Relaxed structures from a DFT study of interstitial F at the coincidence interface of tetragonal MoSi2(110) with N-terminated wurtzite AlN(000-1)

They can include metastable forms and reference structures, such as a clean host or a free molecule. Learned potentials proposed many of the starting structures, and made any amorphous part.

A periodic cell (Al36FMo27N36Si54), relaxed in r2SCAN with the first 30 atoms held:
154
Lattice="9.0347 0 0 4.4959 7.8367 0 1.1527 0.6486 26.192" pbc="T T T"
N 10.333 1.207 21.511
N 4.281 1.218 21.628
N 7.326 1.229 21.636
N 5.795 3.817 21.647
N 8.833 3.816 21.558
N 11.825 3.796 21.621
N 13.349 6.432 21.631
N 7.306 6.453 21.562
N 10.301 6.428 21.676
Al 10.304 2.911 22.219
Al 7.253 8.177 22.232
Al 4.296 2.95 22.343
Al 7.338 2.995 22.297
Al 8.756 5.531 22.294
Al 5.85 5.563 22.297
Al 11.84 5.551 22.33
Al 10.307 8.196 22.339
Al 13.354 8.193 22.272
Si 12.154 7.495 24.739
Mo 9.971 0.997 24.803
Si 7.702 2.291 24.816
Si 9.954 3.616 24.793
Mo 7.682 4.904 24.838
Si 5.426 6.222 24.814
Si 9.951 6.218 24.806
Si 7.698 7.517 24.796
Si 3.211 2.314 24.908
Si 5.39 3.575 24.898
Mo 12.213 4.898 24.947
Mo 5.437 1.001 24.951
Si 7.643 4.908 0.838
Si 12.183 7.537 0.817
Si 0.873 0.987 0.872
Si 5.402 0.991 0.877
Mo 3.141 2.3 0.948
Mo 7.662 2.304 0.879
Si 5.411 3.616 0.876
Si 9.922 3.615 0.873
Si 3.13 4.914 0.874
Mo 5.394 6.221 0.878
Mo 9.915 6.224 0.906
Si 7.655 7.528 0.875
Mo 8.785 0.344 3.136
Si 2.013 1.655 3.144
Si 6.538 1.657 3.127
Si 4.258 2.955 3.147
Si 8.766 2.952 3.124
Mo 6.521 4.266 3.142
Si 4.27 5.581 3.125
Si 8.784 5.577 3.125
Si 6.499 6.868 3.129
Si 11.018 6.871 3.119
Mo 4.27 0.346 3.156
Mo 11.036 4.264 3.151
Si 0.86 0.992 5.395
Si 5.374 0.99 5.394
Mo 3.125 2.316 5.402
Mo 7.647 2.3 5.387
Si 5.398 3.625 5.391
Si 9.904 3.617 5.367
Si 3.113 4.917 5.375
Si 7.62 4.911 5.404
Mo 5.373 6.234 5.393
Mo 9.892 6.216 5.396
Si 7.64 7.536 5.377
Si 12.157 7.536 5.381
Mo 4.247 0.347 7.625
Si 2.007 1.649 7.639
Si 6.536 1.674 7.622
Si 8.742 2.956 7.639
Mo 6.505 4.268 7.635
Mo 11.018 4.266 7.634
Si 4.268 5.582 7.631
Si 11.004 6.878 7.639
Mo 8.764 0.353 7.654
Si 4.263 2.949 7.665
Si 8.735 5.594 7.652
Si 6.481 6.878 7.681
Si 5.37 1.049 9.733
Si 3.183 4.804 9.728
Si 9.807 3.735 9.759
Si 0.903 0.982 9.862
Mo 3.135 2.276 9.892
Mo 7.655 2.344 9.889
Mo 5.328 6.187 9.872
Mo 9.84 6.245 9.862
Si 12.062 7.56 9.935
Si 7.576 4.949 9.963
Si 5.413 3.569 10.137
Si 7.673 7.469 10.112
Mo 10.319 2.792 11.923
Mo 11.818 5.756 11.943
F 5.175 1.04 11.995
Mo 8.83 0.363 12.057
Si 2.349 0.482 12.199
Si 3.804 3.436 12.203
Si 9.401 5.173 12.24
Si 7.853 2.653 12.332
Si 5.285 5.874 12.284
Si 10.921 7.952 12.535
N 4.316 2.979 13.916
N 7.373 8.178 13.934
N 7.349 2.951 14.022
N 8.878 5.548 13.968
N 5.836 5.566 13.952
N 10.379 2.937 14.145
N 11.857 5.561 14.17
N 10.413 8.146 14.202
N 13.392 8.177 14.231
Al 4.364 1.234 14.596
Al 5.827 3.824 14.598
Al 7.367 6.428 14.576
Al 1.363 1.216 14.713
Al 2.816 3.833 14.712
Al 8.884 3.814 14.691
Al 4.308 6.438 14.737
Al 7.416 1.221 14.792
Al 10.366 6.389 14.765
N 4.346 1.222 16.498
N 5.834 3.822 16.492
N 7.34 6.429 16.477
N 1.348 1.202 16.592
N 7.351 1.228 16.637
N 2.84 3.824 16.59
N 8.836 3.83 16.563
N 4.33 6.422 16.609
N 10.338 6.43 16.622
Al 4.338 2.949 17.198
Al 7.329 2.97 17.222
Al 10.36 2.953 17.191
Al 5.84 5.556 17.188
Al 8.829 5.566 17.214
Al 11.855 5.558 17.249
Al 7.352 8.169 17.171
Al 10.329 8.182 17.229
Al 13.363 8.169 17.221
N 7.335 8.168 19.042
N 4.326 2.947 19.08
N 7.316 2.959 19.093
N 10.343 2.958 19.059
N 5.822 5.551 19.072
N 8.827 5.568 19.081
N 11.836 5.563 19.129
N 10.321 8.175 19.114
N 13.329 8.167 19.091
Al 1.319 1.207 19.654
Al 4.319 1.212 19.745
Al 7.336 1.215 19.75
Al 2.812 3.813 19.736
Al 8.837 3.823 19.701
Al 4.318 6.432 19.748
Al 7.322 6.438 19.704
Al 5.815 3.821 19.754
Al 10.324 6.433 19.779

A periodic cell (Al36FMo27N36Si54), relaxed in r2SCAN with the first 30 atoms held:
154
Lattice="9.0347 0 0 4.4959 7.8367 0 1.1527 0.6486 26.192" pbc="T T T"
N 10.333 1.207 21.511
N 4.281 1.218 21.628
N 7.326 1.229 21.636
N 5.795 3.817 21.647
N 8.833 3.816 21.558
N 11.825 3.796 21.621
N 13.349 6.432 21.631
N 7.306 6.453 21.562
N 10.301 6.428 21.676
Al 10.304 2.911 22.219
Al 7.253 8.177 22.232
Al 4.296 2.95 22.343
Al 7.338 2.995 22.297
Al 8.756 5.531 22.294
Al 5.85 5.563 22.297
Al 11.84 5.551 22.33
Al 10.307 8.196 22.339
Al 13.354 8.193 22.272
Si 12.154 7.495 24.739
Mo 9.971 0.997 24.803
Si 7.702 2.291 24.816
Si 9.954 3.616 24.793
Mo 7.682 4.904 24.838
Si 5.426 6.222 24.814
Si 9.951 6.218 24.806
Si 7.698 7.517 24.796
Si 3.211 2.314 24.908
Si 5.39 3.575 24.898
Mo 12.213 4.898 24.947
Mo 5.437 1.001 24.951
Si 7.65 4.915 0.843
Si 12.191 7.546 0.822
Si 0.881 0.996 0.877
Si 5.409 0.999 0.882
Mo 7.67 2.311 0.884
Si 5.418 3.623 0.88
Si 9.929 3.623 0.879
Si 3.137 4.921 0.877
Mo 5.402 6.23 0.882
Mo 9.923 6.232 0.91
Si 7.664 7.536 0.882
Mo 3.15 2.308 0.952
Mo 8.801 0.36 3.143
Si 6.552 1.672 3.141
Si 8.779 2.966 3.136
Mo 6.535 4.282 3.147
Si 4.284 5.596 3.133
Si 8.799 5.593 3.13
Si 6.518 6.885 3.14
Si 11.035 6.888 3.124
Mo 4.286 0.362 3.169
Si 2.03 1.67 3.153
Si 4.272 2.969 3.154
Mo 11.051 4.279 3.16
Si 0.883 1.018 5.4
Si 5.399 1.017 5.418
Mo 3.151 2.336 5.418
Mo 7.664 2.323 5.402
Si 5.416 3.641 5.398
Si 9.926 3.636 5.38
Si 3.134 4.938 5.385
Si 7.642 4.933 5.402
Mo 9.916 6.243 5.403
Mo 5.395 6.256 5.396
Si 7.668 7.565 5.416
Si 12.177 7.564 5.395
Mo 8.795 0.391 7.649
Mo 6.53 4.297 7.625
Mo 11.044 4.285 7.646
Si 4.289 5.608 7.628
Si 8.784 5.63 7.624
Mo 4.271 0.389 7.69
Si 2.035 1.69 7.663
Si 6.54 1.693 7.71
Si 4.299 2.965 7.698
Si 8.777 2.988 7.658
Si 6.505 6.922 7.675
Si 11.025 6.92 7.653
Si 3.225 4.82 9.724
Si 9.828 3.826 9.834
Si 7.604 5.005 9.802
Mo 9.935 6.307 9.841
Si 0.925 1.03 9.881
Mo 7.702 2.392 9.9
Mo 5.335 6.225 9.857
Si 12.13 7.606 9.87
Mo 3.191 2.304 9.958
Si 7.679 7.506 10.035
Si 5.41 1.091 10.155
Si 5.495 3.653 10.161
Mo 10.27 2.77 11.948
Mo 11.725 5.75 11.912
F 7.758 5.338 11.966
Mo 13.328 8.112 12.036
Si 2.328 0.476 12.166
Si 3.773 3.427 12.218
Si 10.759 8.061 12.249
Si 5.179 5.686 12.257
Si 7.821 2.522 12.355
Si 9.355 5.065 12.411
N 4.264 2.958 13.922
N 5.782 5.509 13.941
N 7.326 8.117 13.909
N 7.317 2.899 14.023
N 10.298 8.154 14.003
N 8.889 5.475 14.103
N 11.804 5.551 14.149
N 10.347 2.883 14.167
N 13.335 8.119 14.201
Al 4.293 1.208 14.572
Al 5.794 3.775 14.601
Al 7.329 6.367 14.567
Al 7.331 1.147 14.72
Al 1.312 1.155 14.696
Al 8.851 3.736 14.748
Al 2.763 3.82 14.713
Al 4.272 6.39 14.724
Al 10.34 6.422 14.739
N 4.311 1.195 16.478
N 5.807 3.79 16.492
N 7.305 6.398 16.472
N 1.313 1.166 16.58
N 7.303 1.186 16.584
N 2.804 3.805 16.589
N 8.806 3.786 16.602
N 4.301 6.388 16.598
N 10.314 6.43 16.604
Al 4.305 2.925 17.189
Al 7.294 2.924 17.217
Al 10.337 2.915 17.197
Al 5.811 5.527 17.187
Al 8.806 5.543 17.197
Al 11.822 5.542 17.242
Al 7.319 8.137 17.16
Al 13.322 8.14 17.199
Al 10.292 8.165 17.231
N 7.318 8.154 19.035
N 4.309 2.933 19.074
N 7.298 2.936 19.09
N 10.331 2.938 19.063
N 5.805 5.536 19.072
N 8.814 5.554 19.072
N 11.817 5.55 19.125
N 10.302 8.163 19.113
N 13.308 8.153 19.077
Al 1.301 1.189 19.651
Al 4.3 1.2 19.744
Al 2.797 3.8 19.735
Al 8.821 3.808 19.693
Al 4.301 6.419 19.744
Al 7.309 6.423 19.7
Al 7.32 1.199 19.752
Al 5.8 3.806 19.751
Al 10.307 6.42 19.777

A periodic cell (Al36FMo27N36Si54), relaxed in r2SCAN with the first 30 atoms held:
154
Lattice="9.0347 0 0 4.4959 7.8367 0 1.1527 0.6486 26.192" pbc="T T T"
N 10.333 1.207 21.511
N 4.281 1.218 21.628
N 7.326 1.229 21.636
N 5.795 3.817 21.647
N 8.833 3.816 21.558
N 11.825 3.796 21.621
N 13.349 6.432 21.631
N 7.306 6.453 21.562
N 10.301 6.428 21.676
Al 10.304 2.911 22.219
Al 7.253 8.177 22.232
Al 4.296 2.95 22.343
Al 7.338 2.995 22.297
Al 8.756 5.531 22.294
Al 5.85 5.563 22.297
Al 11.84 5.551 22.33
Al 10.307 8.196 22.339
Al 13.354 8.193 22.272
Si 12.154 7.495 24.739
Mo 9.971 0.997 24.803
Si 7.702 2.291 24.816
Si 9.954 3.616 24.793
Mo 7.682 4.904 24.838
Si 5.426 6.222 24.814
Si 9.951 6.218 24.806
Si 7.698 7.517 24.796
Si 3.211 2.314 24.908
Si 5.39 3.575 24.898
Mo 12.213 4.898 24.947
Mo 5.437 1.001 24.951
Si 7.662 4.903 0.839
Si 12.202 7.533 0.817
Si 0.893 0.982 0.874
Si 5.422 0.986 0.876
Mo 3.162 2.296 0.948
Mo 7.683 2.3 0.879
Si 5.431 3.611 0.876
Si 9.94 3.611 0.874
Si 3.149 4.908 0.873
Mo 5.414 6.217 0.878
Mo 9.936 6.221 0.906
Si 7.676 7.523 0.876
Mo 8.825 0.336 3.136
Si 2.054 1.646 3.142
Si 6.579 1.649 3.126
Si 4.298 2.946 3.149
Si 8.804 2.942 3.129
Mo 6.561 4.256 3.142
Si 4.308 5.571 3.12
Si 8.824 5.568 3.123
Si 6.541 6.859 3.13
Si 11.058 6.862 3.122
Mo 4.311 0.337 3.156
Mo 11.075 4.255 3.151
Si 0.916 0.981 5.383
Si 5.438 0.982 5.376
Mo 3.184 2.304 5.401
Mo 7.702 2.285 5.394
Si 5.458 3.608 5.407
Si 9.962 3.603 5.376
Si 3.17 4.902 5.367
Si 7.681 4.894 5.389
Mo 5.429 6.218 5.386
Mo 9.952 6.201 5.397
Si 7.704 7.528 5.394
Si 12.213 7.525 5.394
Mo 4.331 0.335 7.62
Si 2.072 1.638 7.643
Si 8.807 2.934 7.635
Mo 6.573 4.25 7.638
Mo 11.094 4.248 7.636
Si 4.334 5.561 7.635
Si 6.54 6.846 7.615
Si 11.067 6.869 7.637
Mo 8.848 0.33 7.656
Si 6.594 1.64 7.689
Si 4.344 2.921 7.658
Si 8.815 5.569 7.659
Si 9.889 3.715 9.735
Si 7.712 7.467 9.722
Si 3.264 4.787 9.752
Si 1.007 0.958 9.937
Mo 3.234 2.266 9.878
Mo 7.748 2.332 9.886
Mo 5.424 6.178 9.874
Mo 9.941 6.234 9.88
Si 12.163 7.541 9.861
Si 5.502 3.572 9.982
Si 7.671 4.949 10.109
Si 5.408 1.046 10.156
Mo 10.322 2.766 11.94
Mo 11.804 5.737 11.925
F 7.918 7.423 11.974
Mo 8.794 0.307 12.057
Si 3.75 3.376 12.202
Si 9.338 5.095 12.235
Si 10.738 8.045 12.235
Si 7.825 2.615 12.315
Si 5.244 5.819 12.296
Si 2.176 0.534 12.485
N 4.237 2.97 13.933
N 8.786 5.536 13.947
N 7.274 2.945 13.985
N 5.763 5.555 13.982
N 10.222 8.18 13.974
N 11.775 5.571 14.143
N 2.681 0.37 14.16
N 10.289 2.933 14.172
N 13.265 8.176 14.232
Al 4.239 1.241 14.625
Al 5.755 3.809 14.599
Al 7.284 6.412 14.63
Al 7.252 1.193 14.701
Al 2.729 3.843 14.703
Al 8.795 3.815 14.695
Al 4.226 6.436 14.732
Al 10.275 6.431 14.669
Al 1.187 1.246 14.836
N 4.277 1.223 16.513
N 5.77 3.819 16.491
N 7.275 6.419 16.513
N 7.253 1.218 16.576
N 2.772 3.827 16.587
N 8.767 3.831 16.567
N 4.266 6.422 16.606
N 10.268 6.449 16.558
N 1.249 1.213 16.672
Al 4.274 2.954 17.2
Al 7.262 2.956 17.207
Al 10.294 2.972 17.216
Al 5.773 5.55 17.198
Al 8.777 5.57 17.207
Al 11.782 5.568 17.225
Al 7.278 8.168 17.18
Al 10.256 8.18 17.227
Al 13.26 8.166 17.227
N 7.296 8.17 19.05
N 4.288 2.95 19.081
N 7.28 2.953 19.084
N 10.307 2.966 19.075
N 5.783 5.551 19.079
N 8.797 5.569 19.077
N 11.794 5.567 19.113
N 10.282 8.173 19.11
N 13.278 8.167 19.095
Al 4.282 1.214 19.745
Al 10.312 1.207 19.651
Al 8.8 3.825 19.701
Al 11.813 3.82 19.737
Al 4.278 6.431 19.747
Al 7.289 6.438 19.703
Al 7.295 1.215 19.756
Al 5.783 3.819 19.754
Al 10.291 6.434 19.78

A periodic cell (Al36FMo27N36Si54), relaxed in r2SCAN with the first 30 atoms held:
154
Lattice="9.0347 0 0 4.4959 7.8367 0 1.1527 0.6486 26.192" pbc="T T T"
N 10.333 1.207 21.511
N 4.281 1.218 21.628
N 7.326 1.229 21.636
N 5.795 3.817 21.647
N 8.833 3.816 21.558
N 11.825 3.796 21.621
N 13.349 6.432 21.631
N 7.306 6.453 21.562
N 10.301 6.428 21.676
Al 10.304 2.911 22.219
Al 7.253 8.177 22.232
Al 4.296 2.95 22.343
Al 7.338 2.995 22.297
Al 8.756 5.531 22.294
Al 5.85 5.563 22.297
Al 11.84 5.551 22.33
Al 10.307 8.196 22.339
Al 13.354 8.193 22.272
Si 12.154 7.495 24.739
Mo 9.971 0.997 24.803
Si 7.702 2.291 24.816
Si 9.954 3.616 24.793
Mo 7.682 4.904 24.838
Si 5.426 6.222 24.814
Si 9.951 6.218 24.806
Si 7.698 7.517 24.796
Si 3.211 2.314 24.908
Si 5.39 3.575 24.898
Mo 12.213 4.898 24.947
Mo 5.437 1.001 24.951
Si 7.657 4.899 0.843
Si 12.196 7.528 0.822
Si 0.887 0.977 0.878
Si 5.415 0.981 0.882
Mo 7.677 2.294 0.884
Si 5.425 3.606 0.88
Si 9.935 3.606 0.878
Si 3.143 4.904 0.878
Mo 5.408 6.213 0.883
Mo 9.929 6.216 0.911
Si 7.67 7.519 0.882
Mo 3.155 2.292 0.952
Mo 8.812 0.326 3.143
Si 2.041 1.636 3.148
Si 6.564 1.637 3.137
Si 8.793 2.933 3.137
Mo 6.55 4.247 3.147
Si 4.299 5.563 3.132
Si 8.813 5.56 3.131
Si 6.53 6.851 3.144
Si 11.045 6.853 3.131
Mo 4.298 0.328 3.169
Si 4.286 2.936 3.154
Mo 11.064 4.247 3.161
Si 0.901 0.963 5.397
Si 5.414 0.962 5.416
Mo 3.166 2.285 5.41
Mo 7.685 2.272 5.399
Si 5.441 3.595 5.404
Si 9.946 3.591 5.387
Si 3.154 4.893 5.379
Si 7.668 4.889 5.395
Mo 5.417 6.204 5.401
Mo 9.931 6.193 5.414
Si 7.685 7.511 5.421
Si 12.195 7.509 5.4
Mo 8.824 0.305 7.649
Si 4.301 2.897 7.634
Si 8.796 2.922 7.631
Mo 6.556 4.233 7.625
Mo 11.074 4.242 7.647
Si 4.304 5.543 7.649
Mo 4.312 0.309 7.696
Si 2.057 1.614 7.659
Si 6.577 1.608 7.684
Si 8.786 5.565 7.694
Si 6.541 6.841 7.701
Si 11.045 6.841 7.662
Si 9.863 3.714 9.738
Si 5.49 3.526 9.807
Si 3.26 4.713 9.821
Si 0.942 0.929 9.875
Mo 3.154 2.226 9.873
Mo 7.756 2.312 9.861
Mo 5.381 6.141 9.879
Si 12.147 7.505 9.879
Mo 9.885 6.223 9.951
Si 5.41 1.03 10.087
Si 7.598 4.885 10.105
Si 7.675 7.435 10.114
Mo 10.376 2.771 11.918
Mo 11.869 5.755 11.946
Mo 8.788 0.388 12.041
F 5.408 3.258 11.978
Si 2.321 0.436 12.216
Si 9.392 5.121 12.247
Si 10.748 8.032 12.21
Si 7.893 2.732 12.296
Si 3.773 3.454 12.348
Si 5.304 5.996 12.32
N 8.837 5.551 13.946
N 2.799 0.348 13.965
N 5.765 0.384 13.958
N 7.313 2.993 13.978
N 5.791 5.599 13.981
N 4.201 3.029 14.056
N 8.812 0.371 14.207
N 10.335 2.957 14.152
N 11.802 5.604 14.167
Al 4.27 1.266 14.607
Al 5.78 3.847 14.605
Al 7.332 6.435 14.592
Al 1.284 1.236 14.712
Al 7.298 1.236 14.674
Al 8.836 3.826 14.7
Al 4.252 6.471 14.737
Al 10.307 6.476 14.671
Al 2.725 3.892 14.783
N 4.298 1.237 16.5
N 5.797 3.843 16.497
N 7.304 6.443 16.485
N 1.297 1.22 16.591
N 7.281 1.24 16.557
N 8.795 3.846 16.567
N 2.781 3.856 16.636
N 4.289 6.443 16.606
N 10.292 6.473 16.559
Al 4.296 2.971 17.196
Al 7.285 2.974 17.202
Al 10.312 2.965 17.208
Al 5.8 5.575 17.19
Al 8.801 5.589 17.199
Al 11.802 5.599 17.242
Al 7.304 8.184 17.17
Al 10.282 8.204 17.217
Al 13.3 8.195 17.193
N 7.308 8.179 19.042
N 4.302 2.958 19.08
N 7.293 2.963 19.081
N 10.317 2.965 19.07
N 5.798 5.563 19.074
N 8.81 5.579 19.072
N 11.807 5.582 19.125
N 10.297 8.186 19.105
N 13.296 8.182 19.073
Al 1.29 1.213 19.652
Al 4.294 1.223 19.742
Al 7.311 1.224 19.749
Al 2.789 3.827 19.732
Al 5.795 3.83 19.75
Al 8.812 3.833 19.697
Al 4.293 6.446 19.742
Al 7.302 6.447 19.701
Al 10.301 6.446 19.78

A periodic cell (Al36FMo27N36Si54), relaxed in r2SCAN with the first 30 atoms held:
154
Lattice="9.0347 0 0 4.4959 7.8367 0 1.1527 0.6486 26.192" pbc="T T T"
N 10.333 1.207 21.511
N 4.281 1.218 21.628
N 7.326 1.229 21.636
N 5.795 3.817 21.647
N 8.833 3.816 21.558
N 11.825 3.796 21.621
N 13.349 6.432 21.631
N 7.306 6.453 21.562
N 10.301 6.428 21.676
Al 10.304 2.911 22.219
Al 7.253 8.177 22.232
Al 4.296 2.95 22.343
Al 7.338 2.995 22.297
Al 8.756 5.531 22.294
Al 5.85 5.563 22.297
Al 11.84 5.551 22.33
Al 10.307 8.196 22.339
Al 13.354 8.193 22.272
Si 12.154 7.495 24.739
Mo 9.971 0.997 24.803
Si 7.702 2.291 24.816
Si 9.954 3.616 24.793
Mo 7.682 4.904 24.838
Si 5.426 6.222 24.814
Si 9.951 6.218 24.806
Si 7.698 7.517 24.796
Si 3.211 2.314 24.908
Si 5.39 3.575 24.898
Mo 12.213 4.898 24.947
Mo 5.437 1.001 24.951
Si 7.648 4.908 0.843
Si 12.189 7.537 0.822
Si 0.879 0.987 0.878
Si 5.407 0.99 0.883
Mo 7.668 2.303 0.884
Si 5.417 3.615 0.881
Si 9.927 3.615 0.878
Si 3.135 4.913 0.878
Mo 5.4 6.222 0.882
Mo 9.921 6.224 0.91
Si 7.662 7.528 0.882
Mo 3.147 2.3 0.952
Mo 8.797 0.343 3.144
Si 6.548 1.656 3.14
Si 8.775 2.95 3.137
Mo 6.532 4.266 3.147
Si 4.28 5.58 3.131
Si 8.796 5.578 3.132
Si 6.514 6.87 3.14
Si 11.03 6.871 3.13
Mo 4.283 0.346 3.169
Si 2.026 1.654 3.153
Si 4.268 2.953 3.156
Mo 11.047 4.263 3.16
Si 0.878 0.994 5.402
Si 5.392 0.991 5.423
Mo 3.144 2.312 5.418
Mo 7.658 2.3 5.398
Si 5.412 3.617 5.398
Si 9.92 3.615 5.383
Si 3.128 4.914 5.384
Si 7.64 4.911 5.402
Mo 5.392 6.232 5.396
Mo 9.909 6.219 5.41
Si 7.664 7.541 5.418
Si 12.17 7.539 5.398
Mo 8.786 0.363 7.642
Si 8.767 2.953 7.647
Mo 6.526 4.261 7.619
Si 4.272 5.576 7.617
Mo 4.274 0.347 7.7
Si 2.031 1.654 7.666
Si 6.537 1.652 7.705
Si 4.29 2.933 7.689
Mo 11.036 4.262 7.652
Si 8.77 5.601 7.659
Si 6.504 6.889 7.67
Si 11.015 6.883 7.663
Si 9.812 3.768 9.802
Si 3.208 4.797 9.753
Mo 5.313 6.201 9.79
Si 0.922 0.987 9.878
Mo 7.697 2.346 9.891
Si 7.563 4.958 9.856
Mo 9.878 6.262 9.947
Si 12.136 7.536 9.884
Mo 3.187 2.261 9.956
Si 5.46 3.611 10.023
Si 5.403 1.064 10.133
Si 7.648 7.445 10.083
Mo 10.28 2.762 11.939
Mo 11.932 5.754 11.958
Mo 13.34 8.116 12.062
Si 2.354 0.466 12.205
Si 3.802 3.404 12.212
F 7.059 5.105 12.17
Si 10.775 8.026 12.236
Si 7.812 2.561 12.333
Si 9.518 5.166 12.276
Si 5.503 5.828 12.32
N 4.296 2.97 13.922
N 7.339 8.158 13.945
N 7.317 2.935 14.003
N 8.897 5.539 13.968
N 10.313 8.172 13.983
N 10.36 2.919 14.147
N 5.777 5.589 14.095
N 11.853 5.573 14.157
N 13.34 8.165 14.212
Al 4.319 1.231 14.582
Al 5.804 3.824 14.622
Al 7.364 6.405 14.603
Al 1.319 1.198 14.709
Al 7.335 1.19 14.713
Al 2.79 3.84 14.702
Al 8.861 3.799 14.675
Al 10.359 6.433 14.698
Al 4.281 6.442 14.773
N 4.326 1.217 16.484
N 5.815 3.812 16.509
N 7.333 6.426 16.498
N 1.322 1.193 16.587
N 7.31 1.213 16.58
N 2.819 3.825 16.583
N 8.815 3.823 16.553
N 4.306 6.424 16.635
N 10.324 6.446 16.575
Al 4.316 2.945 17.195
Al 10.341 2.948 17.18
Al 7.311 2.954 17.205
Al 5.824 5.553 17.189
Al 8.825 5.564 17.198
Al 11.829 5.561 17.24
Al 7.332 8.165 17.169
Al 10.305 8.18 17.223
Al 13.328 8.173 17.211
N 7.323 8.169 19.042
N 4.313 2.945 19.079
N 7.308 2.951 19.083
N 10.333 2.955 19.053
N 5.813 5.55 19.077
N 8.824 5.566 19.073
N 11.82 5.562 19.124
N 10.309 8.173 19.109
N 13.313 8.172 19.086
Al 1.306 1.206 19.65
Al 4.307 1.211 19.743
Al 2.8 3.812 19.732
Al 5.807 3.818 19.748
Al 8.827 3.82 19.694
Al 4.306 6.432 19.74
Al 7.315 6.436 19.699
Al 7.324 1.214 19.75
Al 10.314 6.432 19.778

A periodic cell (Al36FMo27N36Si54), relaxed in r2SCAN with the first 30 atoms held:
154
Lattice="9.0347 0 0 4.4959 7.8367 0 1.1527 0.6486 26.192" pbc="T T T"
N 10.333 1.207 21.511
N 4.281 1.218 21.628
N 7.326 1.229 21.636
N 5.795 3.817 21.647
N 8.833 3.816 21.558
N 11.825 3.796 21.621
N 13.349 6.432 21.631
N 7.306 6.453 21.562
N 10.301 6.428 21.676
Al 10.304 2.911 22.219
Al 7.253 8.177 22.232
Al 4.296 2.95 22.343
Al 7.338 2.995 22.297
Al 8.756 5.531 22.294
Al 5.85 5.563 22.297
Al 11.84 5.551 22.33
Al 10.307 8.196 22.339
Al 13.354 8.193 22.272
Si 12.154 7.495 24.739
Mo 9.971 0.997 24.803
Si 7.702 2.291 24.816
Si 9.954 3.616 24.793
Mo 7.682 4.904 24.838
Si 5.426 6.222 24.814
Si 9.951 6.218 24.806
Si 7.698 7.517 24.796
Si 3.211 2.314 24.908
Si 5.39 3.575 24.898
Mo 12.213 4.898 24.947
Mo 5.437 1.001 24.951
Si 7.655 4.904 0.843
Si 12.196 7.534 0.822
Si 0.886 0.983 0.878
Si 5.414 0.986 0.882
Mo 7.676 2.3 0.882
Si 5.424 3.611 0.879
Si 9.934 3.612 0.878
Si 3.142 4.909 0.878
Mo 5.407 6.218 0.882
Mo 9.928 6.221 0.909
Si 7.669 7.524 0.882
Mo 3.154 2.297 0.951
Mo 8.81 0.338 3.143
Si 6.561 1.648 3.136
Si 8.791 2.944 3.134
Mo 6.547 4.258 3.145
Si 4.296 5.574 3.132
Si 8.811 5.571 3.13
Si 6.528 6.862 3.142
Si 11.044 6.864 3.13
Mo 4.295 0.339 3.168
Si 2.039 1.647 3.15
Si 4.283 2.946 3.154
Mo 11.062 4.257 3.159
Si 0.899 0.98 5.398
Si 5.41 0.979 5.415
Mo 3.163 2.302 5.413
Mo 7.68 2.288 5.395
Si 5.435 3.61 5.4
Si 9.943 3.608 5.384
Si 3.151 4.907 5.38
Si 7.664 4.905 5.391
Mo 5.414 6.221 5.395
Mo 9.929 6.209 5.411
Si 7.683 7.529 5.424
Si 12.191 7.524 5.399
Mo 8.821 0.323 7.641
Si 8.797 2.942 7.619
Mo 6.548 4.259 7.614
Si 4.302 5.568 7.64
Mo 4.299 0.336 7.695
Si 2.055 1.637 7.662
Si 6.566 1.63 7.676
Si 4.303 2.918 7.656
Mo 11.071 4.255 7.65
Si 8.785 5.587 7.682
Si 6.534 6.87 7.696
Si 11.038 6.866 7.665
Mo 7.756 2.321 9.798
Si 5.507 3.565 9.839
Si 9.856 3.727 9.757
Si 3.252 4.757 9.794
Si 0.933 0.989 9.884
Mo 5.376 6.174 9.874
Mo 9.883 6.252 9.949
Si 12.144 7.537 9.879
Mo 3.2 2.254 9.951
Si 7.611 4.91 9.995
Si 5.431 1.077 10.139
Si 7.676 7.452 10.098
Mo 11.856 5.763 11.939
Mo 10.198 2.776 11.955
Mo 8.777 0.397 12.062
Si 2.312 0.48 12.207
Si 3.608 3.364 12.236
F 6.107 3.455 12.228
Si 10.738 8.047 12.247
Si 9.363 5.143 12.254
Si 5.301 5.962 12.308
Si 7.629 2.671 12.366
N 4.21 2.983 13.931
N 7.291 8.178 13.947
N 5.774 0.354 13.992
N 8.825 5.544 13.96
N 5.788 5.585 13.973
N 7.348 2.918 14.141
N 10.311 2.943 14.157
N 11.804 5.583 14.152
N 13.306 8.17 14.213
Al 4.273 1.249 14.59
Al 5.778 3.809 14.557
Al 7.321 6.429 14.591
Al 1.274 1.22 14.711
Al 8.834 3.814 14.733
Al 2.74 3.856 14.726
Al 4.257 6.437 14.741
Al 10.307 6.444 14.685
Al 7.309 1.184 14.75
N 4.298 1.224 16.489
N 5.783 3.827 16.479
N 7.301 6.432 16.484
N 1.294 1.204 16.59
N 7.285 1.206 16.61
N 2.788 3.833 16.597
N 8.801 3.839 16.596
N 4.288 6.424 16.609
N 10.293 6.454 16.567
Al 4.296 2.958 17.187
Al 7.279 2.962 17.194
Al 10.318 2.953 17.201
Al 5.799 5.552 17.183
Al 8.798 5.579 17.208
Al 11.804 5.573 17.233
Al 7.303 8.172 17.166
Al 10.276 8.183 17.23
Al 13.308 8.171 17.213
N 7.309 8.172 19.04
N 4.301 2.95 19.076
N 7.291 2.956 19.08
N 10.321 2.957 19.068
N 5.799 5.553 19.072
N 8.809 5.574 19.079
N 11.807 5.569 19.12
N 10.293 8.175 19.114
N 13.302 8.17 19.087
Al 1.293 1.206 19.653
Al 4.293 1.216 19.742
Al 7.311 1.217 19.746
Al 2.79 3.817 19.731
Al 5.795 3.821 19.747
Al 8.812 3.824 19.692
Al 4.294 6.433 19.742
Al 7.3 6.44 19.7
Al 10.302 6.436 19.781
